Computed values

HSE run on Mg4Nb2O9 (space group P321), P321-ordered, unlike-pair fraction 8% finished: mass per unit volume = 4.396 g/cm³, nearest-neighbor distance averaged over all atoms = 1.988 Å, cell length a = 5.121 Å, c lattice constant = 14.21 Å
GGA-PBEsol run on Co7Sn (space group Fm-3m), uniaxial [110] strain of +0.8% finished: mass per unit volume = 9.609 g/cm³, nearest-neighbor distance averaged over all atoms = 2.527 Å, shortest Co nearest-neighbour distance = 2.527 Å, longest Co–X distance (X = first-shell neighbor) = 2.550 Å, mean strain normal to the load axis = -0.256 %
HSE06+D3 run on C10H9BrN2O (space group P-1) finished: mass per unit volume = 1.764 g/cm³, nearest-neighbor distance averaged over all atoms = 1.180 Å, cell length a = 5.786 Å, unit cell dimension b = 7.646 Å, c lattice constant = 11.52 Å, d_avg (Br site to first-shell neighbours) = 1.888 Å
r²SCAN run on Co2IrNi2 (space group C2/m) finished: mass per unit volume = 12.29 g/cm³, nearest-neighbor distance averaged over all atoms = 2.462 Å, cell length a = 8.395 Å, unit cell dimension b = 2.593 Å, c lattice constant = 6.185 Å, conventional unit cell angle β = 120.9 °
GGA-PBEsol run on C2SiZr (space group P63mc) finished: mass per unit volume = 4.531 g/cm³, nearest-neighbor distance averaged over all atoms = 1.971 Å, cell length a = 3.286 Å, c lattice constant = 11.23 Å, ⟨dNN⟩ (Zr site, 4-fold coordination) = 2.143 Å
r2SCAN+D3(BJ) run on BrILu2O (space group C2/m) finished: mass per unit volume = 7.372 g/cm³, nearest-neighbor distance averaged over all atoms = 2.491 Å, cell length a = 20.36 Å, unit cell dimension b = 3.860 Å, c lattice constant = 6.566 Å, conventional unit cell angle β = 91.18 °
r²SCAN run on SnGe4S5 (space group Immm) finished: mass per unit volume = 4.582 g/cm³, nearest-neighbor distance averaged over all atoms = 2.664 Å, cell length a = 3.860 Å, unit cell dimension b = 5.489 Å, c lattice constant = 19.48 Å, ⟨dNN⟩ (S site, 6-fold coordination) = 2.744 Å
HSE run on ordered Hg0.2Zn0.4Cd0.4S0.2Te0.8 (space group P1), P1-ordered, unlike-pair fraction 56% finished: mass per unit volume = 5.992 g/cm³, nearest-neighbor distance averaged over all atoms = 2.589 Å, cell length a = 7.654 Å, unit cell dimension b = 7.659 Å, c lattice constant = 11.66 Å
r²SCAN run on RuSc6Se2 (space group P-62m) finished: mass per unit volume = 4.853 g/cm³, nearest-neighbor distance averaged over all atoms = 2.791 Å, cell length a = 7.453 Å, c lattice constant = 3.761 Å, ⟨dNN⟩ (Ru site, 6-fold coordination) = 2.635 Å
GGA-PBEsol run on Ga3Mn2Ni (space group P4/mmm) finished: mass per unit volume = 8.412 g/cm³, nearest-neighbor distance averaged over all atoms = 2.546 Å, cell length a = 2.699 Å, c lattice constant = 10.24 Å, ⟨dNN⟩ (Ga site, 12-fold coordination) = 2.606 Å
GGA-PBEsol run on FeHfMnRh (space group P-42m) finished: mass per unit volume = 11.56 g/cm³, nearest-neighbor distance averaged over all atoms = 2.606 Å, cell length a = 6.138 Å, c lattice constant = 5.982 Å
rVV10 run on AlInO2Te (space group Cm) finished: mass per unit volume = 5.137 g/cm³, nearest-neighbor distance averaged over all atoms = 2.042 Å, cell length a = 17.25 Å, unit cell dimension b = 3.611 Å, c lattice constant = 6.734 Å, conventional unit cell angle β = 111.7 °